Simulation summary

r²SCAN on HSE06 geometries run on wurtzite ZnO [P6_3mc], pair made of nitrogen substituting for oxygen and the hydrogen interstitial, charge +1, spin 1/2, about Cs symmetry, nucleus: Zn with 3 O at 1.89 to 1.91 Å, 1 H at 2.17 Å and 1 N at 2.30 Å, 2.3 Å from the atom with the most spin finished: CQ(⁶⁷Zn) = 52.6 MHz, spin-up minus spin-down electron count in the atom's Voronoi cell = 0.037 electrons
r²SCAN on HSE06 geometries run on monoclinic InGaZnO4 [P2/m], pair made of hafnium substituting for indium and interstitial oxygen, Ga and Zn ordered in rows, charge 0, spin 1/2, on the In site with 6 O at a mean 2.19 Å, about Cs symmetry, nucleus: Zn with 6 O at 2.02 to 2.26 Å, 2.07 Å from the atom with the most spin (remark: this charge is never the stable one) finished: CQ(⁶⁷Zn) = 14.6 MHz, spin-up minus spin-down electron count in the atom's Voronoi cell = -0.001 electrons